| compound | space group | system | method | remark | substitution energy [eV] |
|---|---|---|---|---|---|
| V4AuC2S | P-6m2 | point defect Ni_V (site 2 of 2), sublattice concentration 1/16 | optPBE-vdW | doubtful: it includes the strain energy of another functional's geometry | 1.6 |
| SnHg3Se4 | I-42m | In substituting for Hg (site 2 of 2), 1 in 12 | GGA-PBEsol | - | -0.2 |
| D022 NbAl3 | I4/mmm | W substituting for Al (site 2 of 2), 1 in 27 | rVV10 | doubtful: it includes the strain energy of another functional's geometry | 2.5 |
| magnesium metagermanate ilmenite | - | point defect Ti_Ge, sublattice concentration 1/8 | MACE-MPA-0 (machine-learned potential) | - | -3.9 |
| BeZn3Te4 | P-43m | point defect Cd_Zn, sublattice concentration 1/12 | SevenNet-0 (machine-learned potential) | - | 0.1 |
| B11 TiAu | - | point defect Ge_Au, sublattice concentration 1/16 | r²SCAN | - | 0.5 |
| TlCoB2O6 | R-3 | point defect Mn_Co, sublattice concentration 1/4 | GGA-PBEsol | doubtful: the cells may be in different spin or electronic states, so their differences needn't come from the stated change | 0.0 |
| AgInTe2 | I-42d | P substituting for In, 1 in 8 | r²SCAN | - | 2.7 |
| kesterite Cu2ZnGeTe4 | - | point defect In_Zn, sublattice concentration 1/4 | HSE | doubtful: it includes the strain energy of another functional's geometry | 0.9 |
| indium monosulfide | - | point defect Ge_In in a sheet, sublattice concentration 1/18 | r2SCAN+D3(BJ)-ATM | doubtful: it includes the strain energy of another functional's geometry | 1.9 |
| delta-Al3Ni2 | P-3m1 | point defect Li_Al (6-fold site), sublattice concentration 1/18 | TM | doubtful: it includes the strain energy of another functional's geometry | 1.6 |
| YScAl2N4 | P2/m | point defect Sn_Sc, sublattice concentration 1/4 | MACE-MPA-0 (machine-learned potential) | - | 5.1 |
| 1T-TiTe2 | P-3m1 | In substituting for Ti, 1 in 9 | r2SCAN+SOC | doubtful: it includes the strain energy of another functional's geometry | 2.2 |
| Ta3Al2C | P4_132 | point defect Sn_Al, sublattice concentration 1/8 | rSCAN | doubtful: it includes the strain energy of another functional's geometry | 1.4 |
| Y3Zr2N4 | P-3m1 | Sn substituting for Zr, 1 in 8 | r²SCAN | - | 6.2 |
| α-quartz germanium dioxide | P3_121 | point defect Ir_Ge, sublattice concentration 1/9 | GGA-PBEsol | - | 6.0 |
| MgPd3O6 | Cmmm | point defect Au_Pd (6-fold site), sublattice concentration 1/12 | optB88-vdW | doubtful: it includes the strain energy of another functional's geometry | 2.0 |
| L12 TiIr3 | - | point defect Hf_Ti, sublattice concentration 1/8 | r2SCAN+SOC | doubtful: it includes the strain energy of another functional's geometry | -0.1 |
| Mo2P3 | P-6m2 | point defect Te_P (6-fold site), sublattice concentration 1/21 | HSE | doubtful: it includes the strain energy of another functional's geometry | 3.5 |
| Pd5SnSi | P4/mmm | point defect Zn_Si, sublattice concentration 1/4 | GGA-PBEsol | - | 1.9 |
| MnPd6In | P4/mmm | point defect Tl_In, sublattice concentration 1/4 | GGA-PBEsol | - | 1.0 |
| MgZrRh | Pnma | point defect Ir_Rh, sublattice concentration 1/8 | optB86b-vdW | doubtful: it includes the strain energy of another functional's geometry | -0.3 |
| CaCu2Ga3 | P6/mmm | point defect Pt_Cu, sublattice concentration 1/12 | MACE-MPA-0 (machine-learned potential) | - | -1.3 |
| Mg2PN3 | Cmc21 | Fe substituting for P, 1 in 6 | r2SCAN+rVV10 | - | 4.7 |